{"formula": "AlScY₂O₆", "sg": "No. 187", "xc": "GW (G0W0@PBEsol)", "theoretical band gap E_g [eV]": 5.5}
{"formula": "AgAlTe2", "sg": "Pm", "xc": "DFT-PBEsol", "shortest center-to-vertex distance in the Te coordination polyhedron [Å]": 2.725, "first-shell Te bond distance (max.) [Å]": 2.834}